DFT results

S<sub>3</sub>SnSr (space group R-3, No. 148), tin-site vanadium, substituted fraction x = 1/6 by PET-OMat-S (machine-learned potential) -> ΔE<sub>sub</sub> -0.81 eV
Ca3Y (space group P4/nmm), (110) surface, 8.0 Å film by r2SCAN -> density of states within about 0.2 eV of the Fermi energy 1.228 states/eV per atom